{"formula": "O₂ adsorbed on C₂H₅-precovered Ru(10-15) with 5.9 C₂H₅ per nm²", "case": "A = 1.35 nm²", "xc": "rev-vdW-DF2", "remark": "it may split as it lands; the layer has a lower arrangement that the search missed; the search may have missed a lower arrangement of the layer", "d_min(O–Ru), adsorbate O to surface Ru [Å]": 2.02, "oxygen–oxygen bond length in the adsorbate [Å]": 1.48}